A pair made of a magnesium dopant on a boron site and interstitial hydrogen (Mg_{B}–H_{i}) in cubic BN (charge +1, spin 1/2, about Cs symmetry, nucleus: B with 4 N at 1.52 to 1.57 Å, 1.52 Å from the atom with the most spin) was studied in HSE (remark: probably depends on the cell's size; in a test radical the isotropic part was over 25% off the all-electron value), where its smallest-magnitude principal value of the ¹¹B hyperfine tensor equals -13.1 MHz, its middle ¹¹B hyperfine tensor eigenvalue (ordered by magnitude) equals -15.1 MHz, its principal ¹¹B hyperfine coupling constant with the largest absolute value equals -17.5 MHz and its part of the ¹¹B hyperfine constant a_iso due to core-electron spin polarization equals 0.85 MHz.